Compound	Space group	Case	Functional	Remark	Result
YTlSSe	P63mc	-	DFT-PBEsol	-	bulk modulus 47 GPa
MgSn2O5	Cmc2_1	neutral missing oxygen atom (site 4 of 5), 32-atom cell, μ_i = μ_i(pure element)	DFT-r2SCAN	-	formation energy 4.20 eV
Co5Pt4	I4/mmm	-	DFT-r2SCAN	-	lattice constant a 7.859 Å; lattice constant c 3.795 Å; density 15.23 g/cm³; mean distance to the nearest neighbour 2.494 Å; shortest distance between two atoms 2.465 Å
CoNi2	P-3m1	(0001) surface, 18.0 Å film	WC	-	net magnetic moment 1.03 μB/atom
wurtzite GaP	-	nickel-on-gallium substitution, 1 out of 18	r²SCAN+rVV10	doubtful: the moment doesn't fit the electron count, so bands are partly filled on this k-mesh	net spin moment of the cell 2.249 μB; largest spin moment on one atom 1.103 μB
Sr2SnRuO6	C2/m	-	SCAN	doubtful: the run may have ended in a false, metastable or unconverged electronic or spin state	net magnetic moment 0.00 μB/atom
Li4OsH6	R-3c	-	DFT-HSE06	-	theoretical widest gap near the Fermi level 4.017 eV; theoretical gap between filled and empty levels 4.017 eV
quadruple perovskite CaMn3V4O12	-	sulfur-on-oxygen substitution, 1 out of 24	DFT-PBEsol	-	substitution energy 4.03 eV
La2Rh2Au	Cmmm	(110) surface, 7.6 Å film	DFT-r2SCAN	-	mean distance to the nearest neighbour 2.731 Å; distance between the film's outermost nuclei 6.209 Å; shortest distance between two atoms 2.687 Å
Ti3SiGe5	C2	-	DFT-r2SCAN	-	volume 15.5 Å³/atom
Fr2Te3(110) surface	Cmc2_1	20.8 Å thick film	r²SCAN+D4	-	electron affinity 3.12 eV
Ca5CoO6	C2/m	N substituting for O (site 2 of 2), 1 in 18	DFT-PBEsol	-	theoretical gap between filled and empty levels 0.307 eV
Y3Pd2Sn3	P31m	platinum-on-palladium substitution, 1 out of 6	DFT-r2SCAN	-	density of states within about 0.4 eV of the Fermi level 0.464 states/eV per atom
Zr2MnZn	P4/mmm	neutral Mn vacancy, 32-atom cell, from the pure elements	DFT-HSE06	doubtful: it includes the strain energy of another functional's geometry	formation energy -0.18 eV
Nb2CoSi2(010) surface	C2/m	5.5 Å thick film	r²SCAN+rVV10	-	density of states within about 0.2 eV of the Fermi level 0.888 states/eV per atom
IrZn8(100) surface	I4/mmm	8.1 Å thick film	DFT-r2SCAN	-	density of states within about 0.2 eV of the Fermi level 0.302 states/eV per atom